Calculated properties

LAK on r2SCAN geometries gives an H atom (of a hydroxyl; nearest O at 0.972 and 2.34 Å; its O has In at 2.20 Å (which has 4 O), In at 2.25 Å (5 O), In at 2.34 Å (6 O)) at interstitial H (charge +1; as a hydroxyl; nearest metals In at 2.5 Å, In at 2.6 Å, In at 2.7 Å, Zn at 2.9 Å and Ga at 3.2 Å) in amorphous InGaZnO4 of low density (4.75 g/cm³) (remark: such values missed their lab check, which had only other elements; a learned potential made the glass) a NQCC C_Q for ²H of 0.283 MHz and a η$_Q$ of 0.02.